Calculated properties

## NiRuSi2 (Pmn21, orthorhombic), (010) surface plane, 16.4 Å film
r2SCAN results
average nearest-neighbor distance: 2.324 angstrom
slab thickness between the outermost nuclei: 15.16 angstrom
closest atom–atom distance: 2.261 angstrom